Calculated properties

compound, space group, case, theory, remark, result
AlCl3* dissociating to AlCl2* + Cl* on Al/Ni-terminated NiAl(110) at 1.2 iPr-dad/nm², -, "1.64 nm² cell, iPr-dad: 1,4-diisopropyl-1,4-diazabutadiene", harmonic transition-state theory on optB88-vdW//rev-vdW-DF2, "the same calculation in rev-vdW-DF2 missed its lab check on clean surfaces' barriers; may be too fast, as any rise to the separated fragments isn't counted", "log10 of the forward rate constant in s⁻¹ at 200 °C 9.5; log10 of the forward rate constant in s⁻¹ at 300 °C 10.1; log10 of the forward rate constant in s⁻¹ at 400 °C 10.5; base-10 logarithm of the reaction probability per incident gas molecule at 300 °C, if not blocked by the layer 0.0"
Si on Hf's site near the interface of orthorhombic Hf0.5Zr0.5O2(100) on amorphous SiO2, -, "4.5 Å into the orthorhombic Hf0.5Zr0.5O2 from interface 1, at a site bonded to 7 O", HSE06, one site in one model; a metastable level; this method missed its lab check, "E_t − E_v (-1/-2), a-SiO2 5.47 eV; thermodynamic transition level (-1/-2), energy below the conduction band minimum of amorphous SiO2 2.00 eV"
"Mo(110), with half a layer of O in threefold hollows (2×1)", -, "Cl atom (bonded to W; Cl-W 2.27 Å; one of 2 alike) of intact adsorbed WCl5, coverage 0.89 per nm²", PBEsol ΔSCF on r2SCAN+rVV10 geometries, "its lab check passed, but had no case like this; partly dissociated, with a bond stretched by over 18%; at best metastable, as a reacted form is lower; may include a change of magnetic state", "Cl 2p3/2 binding energy (referenced to the Fermi level, calibrated to one measured line) 198.20 eV"
amorphous Al2O3 between TaN(001) electrodes with 4.8 more O per nm², -, Ta atom (bonded to 1 O at 2.03 Å and 4 N at 2.15 to 2.27 Å; 2.3 Å from the defect's centre; in the electrode's outer plane) at an N vacancy (in the electrode's outer plane) in a stack, r2SCAN ΔSCF, "atoms' shifts narrowly missed their lab check; one small model of the interface; the stack has a lower, rebuilt form", "Ta 4f binding-energy shift from gaseous TaF5 (Fermi-level reference for the solid, vacuum-level reference for the gas) -11.95 eV; Ta 4f core-electron binding energy (CEBE) minus its mean inside the electrode without the defect -0.21 eV"
"vapor-phase reaction of (acetylacetonato)(1,5-cyclooctadiene)iridium with SiH2Cl2 yielding IrH(SiHCl2)(acac)(cod)", -, "acac: acetylacetonate, cod: 1,5-cyclooctadiene", transition-state theory with Eckart tunneling on r2SCAN-D4//ωB97X-D3(BJ), "the same calculation in ωB97M-V missed its lab check on rates; overstated, as the saddle lies below the reactants; may be far slower at low pressure", log₁₀[k_∞(100 °C)/(cm³ molec⁻¹ s⁻¹)] -16.3; log₁₀[k_∞(200 °C)/(cm³ molec⁻¹ s⁻¹)] -16.2; log₁₀[k_∞(300 °C)/(cm³ molec⁻¹ s⁻¹)] -16.1; log₁₀[k_∞(400 °C)/(cm³ molec⁻¹ s⁻¹)] -16.1
the reaction CH2CHCHCH2* + O* → CH2CHCHCH* + OH* on Rh(100), -, -, harmonic transition-state theory on RPBE//rev-vdW-DF2, -, "log10 of the forward rate constant in s⁻¹ at 200 °C, per site at unit coverages 0.7; log10 of the forward rate constant in s⁻¹ at 300 °C, per site at unit coverages 2.7; log10 of the forward rate constant in s⁻¹ at 400 °C, per site at unit coverages 4.1; log10 of the reverse rate coefficient in s⁻¹ per surface site at 300 °C, for unit coverages of the reacting species 3.0"
amorphous In-Zn oxide (In:Zn = 1:2), -, "In atom (with a share of the trapped electrons; neighbours O at 2.08, 2.09 and 2.15 Å; nearest metal In at 2.66 Å; 3.97 Å from the defect) at interstitial H (charge -1; as a hydroxyl; nearest metals Zn at 2.4 Å, Zn at 2.5 Å, In at 2.9 Å, Zn at 3.0 Å and In at 3.1 Å)", LAK on r2SCAN geometries, "such values missed their lab check, which had only other elements; a learned potential made the glass; it may ionize in a larger cell; metals trap two of the electrons, and in HSE06 such forms are almost never as stable as charge +1; includes a lasting rearrangement of the glass", nuclear quadrupole interaction constant C_Q(¹¹⁵In) -283 MHz; EFG tensor asymmetry 0.61
diamond (C), -, "substitutional Ag atom, charge +2, spin 1/2, about C3v symmetry, nucleus: C with 4 C at 1.53 to 1.56 Å, 2.55 Å from the atom with the most spin, mean of 6 alike", DD-PBE0 on HSE06 geometries, -, "A_iso(¹³C) 5.37 MHz; dipolar part of the ¹³C hyperfine interaction, (A∥ − A_iso)/2 1.33 MHz; Voronoi spin population of the atom 0.009 electrons"
cubic Ni3Si, Pm-3m, Mg substitutional on Ni, r²SCAN, not checked against measurements, dissolution energy of Mg with elemental bulk Mg and Ni as reference states 0.88 eV
gaseous SiBrI3, -, name: bromotriiodosilane, binary-encounter-Bethe (BEB) theory on G0W0 levels//ωB97X-D3(BJ), not checked against measurements, electron impact energy at maximum σ_ion 54 eV
cubic Al2Pt, Fm-3m, "fluorite structure, uniaxial tension along [211], all other stress components relaxed", r²SCAN, not checked against measurements; in r2SCAN an instability sets in before the peak, critical engineering strain ε_c at peak tensile stress 8.1 %
H2O2 on Ir(111) with 1.9 preadsorbed MeCp ligands per nm², -, 1.61 nm² of surface per periodic cell, optB88-vdW//rev-vdW-DF2, the same calculation in rev-vdW-DF2 missed its lab check on clean surfaces, binding energy to the surface (negative if bound) -0.73 eV